Simulation summary

compound  space group  system  theory  density of states within about 0.4 eV of the Fermi level [states/eV per atom]
MgIrRhAl  F-43m  -  r²SCAN+D3(BJ)-ATM  0.285
Sr3Ni4Sb4  I-42m  V_Ni^{0}, 33-atom cell  PBEsol  0.663